Crystal, System, Method, Remark, Result
bare TiN(100) surface, "reaction Mo(CO)6 → Mo(CO)5* + CO* at a full inhibitor layer of pyridine (bound by pyridine → C5H4N* + ½ H2; 4.5 per nm²), 1.78 nm² slab cell, gas phase at 10 Pa", transition-state theory on r2SCAN+rVV10, "not checked against measurements; from a constrained structure, not a true saddle; the inhibitors move aside, over an unknown barrier; with estimated vibrations", log10 of the reaction probability at 250 °C -43.2
amorphous SiO2 with 4.1 OH per nm², "reaction O-H* + Ru(EtCp)2 → O-Ru(EtCp)* + EtCpH (Ru(EtCp)2 = bis(ethylcyclopentadienyl)ruthenium) at a full inhibitor layer of (dimethylamino)dimethyl(octyl)silane (bound by SiMe2(nOct)(NMe2) + H* → SiC10H23* + C2H7N; 2.8 per nm²), 1.45 nm² cell, gas at 10 Pa", transition-state theory on ωB97M-V//r2SCAN+rVV10, "not checked against measurements; from a constrained structure, not a true saddle; one patch of a glass that a learned potential made; the slab has a lower form; with estimated vibrations", log10[k(250 °C)/s⁻¹] for the adsorbed precursor state reacting -63.6
clean W(110) surface, "tetrakis(dimethylamido)hafnium adsorbed on a full inhibitor layer of CF3C2H4SH (bound by CF3C2H4SH → C3H4SF3* + ½ H2; 6.1 per nm²), less one molecule per cell,, supercell area of 1.48 nm²", r2SCAN+rVV10, not checked against measurements; the reference layer relaxed to a lower form, "adsorption energy for molecular (undissociated) adsorption, negative if favorable -0.63 eV"
clean Cu(111) surface, "reaction Ru(EtCp)(dmpd) → C14H19Ru* + H* (by C-H scission; Ru(EtCp)(dmpd) = (2,4-dimethylpentadienyl)(ethylcyclopentadienyl)ruthenium) at a full inhibitor layer of 3-hexyne (bound by hexyne → C6H9* + ½ H2; 2.7 per nm²), 1.48 nm² slab cell, gas phase at 10 Pa", transition-state theory on r2SCAN+rVV10, "not checked against measurements; an unconfirmed saddle; the inhibitors move aside, over an unknown barrier; with estimated vibrations", Arrhenius activation energy of the reaction from the adsorbed state at 250 °C 1.65 eV; log10 of the attempt frequency for reaction from the adsorbed state in s⁻¹ at 250 °C 14.1; log10[k(250 °C)/s⁻¹] for the adsorbed precursor state reacting -1.9; log10 of the reaction probability at 250 °C -15.6
amorphous HfO2 with 6.7 OH per nm², "(cyclopentadienyl)tris(dimethylamido)hafnium adsorbed on a full inhibitor layer of 1,2,4-triazole (bound by triazole + OH* → C2H2N3* + H2O; 4.2 per nm²), less one molecule per cell,, 1.19 nm² cell", transition-state theory on HSE06-D3(BJ)//r2SCAN+rVV10, not checked against measurements; one patch of a glass that a learned potential made; with estimated vibrations, Arrhenius E_des for intact molecular desorption at 250 °C 1.02 eV; log10 k_des (k_des in s⁻¹) for desorption of the intact molecule at 150 °C 7.0; log10 k_des (k_des in s⁻¹) for desorption of the intact molecule at 250 °C 9.3; log10 k_des (k_des in s⁻¹) for desorption of the intact molecule at 350 °C 10.9
clean Ru(0001) surface, "reaction Ru(acac)3 → Ru(acac)2* + acac* (Ru(acac)3 = tris(acetylacetonato)ruthenium) at a full inhibitor layer of aniline (bound by aniline → C6H6N* + ½ H2; 1.9 per nm²), supercell area of 1.57 nm²", rev-vdW-DF2//r2SCAN+rVV10, not checked against measurements; its electronic state is in doubt, "reaction energy to the adsorbed products, relative to the separated reactants 0.14 eV"
amorphous Si3N4 with 4.3 NH2 and 4.3 NH per nm², "reaction [C5H7O2]* + Ru(PhEt)(Et-chd) → [C5H7O2]Ru(PhEt)* + Et-chd (Ru(PhEt)(Et-chd) = (1-ethyl-1,4-cyclohexadiene)(ethylbenzene)ruthenium) at a full inhibitor layer of acetylacetone (enol) (bound by Hacac + NH2* → C5H7O2* + NH3; 3.4 per nm²), 1.16 nm² cell, gas at 10 Pa", transition-state theory on r2SCAN+rVV10, "not checked against measurements; from a constrained structure, not a true saddle; its edge-sharing tetrahedra may be unusually reactive; one patch of a glass that a learned potential made; the products lie above the transition state; the slab has a lower form; with estimated vibrations", log10 of the reaction probability at 250 °C -20.9
clean Mo(110) surface, "reaction AlCl3 → AlCl* + Cl* + Cl* at a full inhibitor layer of (dimethylamino)trimethylsilane (bound by SiMe3(NMe2) → SiC5H14N* + ½ H2; 2.0 per nm²), 1.54 nm² slab cell, gas phase at 10 Pa", transition-state theory on r2SCAN+rVV10, "not checked against measurements; a higher saddle may lie on the way; the inhibitors move aside, over an unknown barrier; with estimated vibrations", log10 of the attempt frequency for reaction from the adsorbed state in s⁻¹ at 250 °C 13.1; log10[k(250 °C)/s⁻¹] for the adsorbed precursor state reacting 12.3
"amorphous MoO3 with 4.1 OH per nm² (a model of molybdenum's native oxide), carrying the product of O-H* + Mo(NtBu)2(NMe2)2 → O-Mo(NtBu)2(NMe2)* + HNMe2", "reaction Mo(NtBu)2(NMe2)* + H2 → MoH(NtBu)2* + HNMe2, 1.46 nm² cell", rev-vdW-DF2//r2SCAN+rVV10, not checked against measurements; one patch of a glass that a learned potential made, "reaction energy to the fully separated products, referenced to the separated reactants 1.03 eV"
clean Pt(111) surface, "reaction C4H9S* + H2O → BuSH + OH* at a full inhibitor layer of butanethiol (bound by BuSH → C4H9S* + ½ H2; 5.4 per nm²), supercell area of 1.67 nm²", r2SCAN+rVV10, the reference surface relaxed to a lower form, "H–S separation at the saddle point for the bond that forms 1.42 angstrom; O–H separation at the saddle point for the bond that breaks 1.73 angstrom; shorter of the two scissile sulfur–platinum bond distances at the transition state 2.44 angstrom; sulfur–platinum distance in the transition state for the longer of the two such bonds broken in the reaction 2.99 angstrom; lower bound on the imaginary frequency along the reaction coordinate at the transition state 166 1/cm; ZPE correction to the transition-state energy, relative to the separated reactants -0.01 eV"
"disordered RuO2 layer on Ru(0001), with 3.8 OH per nm² (a model of ruthenium's native oxide), carrying the product of O-H* + MoOCl4 → O-MoOCl3* + HCl", "H2 adsorbed, 1.57 nm² slab cell, gas phase at 10 Pa", transition-state theory on rev-vdW-DF2//r2SCAN+rVV10, not checked against measurements; its electronic state is in doubt; one patch of a glass that a learned potential made, "log10 of the equilibrium fractional coverage of the molecular (non-dissociated) precursor state at 250 °C, ignoring its reactions -8.6"
amorphous Al₂O₃ surface with an OH density of 7.2 nm⁻², "tris(acetylacetonato)ruthenium adsorbed, 2.22 nm² slab cell, gas phase at 10 Pa", transition-state theory on optB88-vdW//r2SCAN+rVV10, "not checked against measurements; a lower, reacted state exists; one patch of a glass that a learned potential made; the slab has a lower form", "log10 of the equilibrium fractional coverage of the molecular (non-dissociated) precursor state at 250 °C, ignoring its reactions -1.0"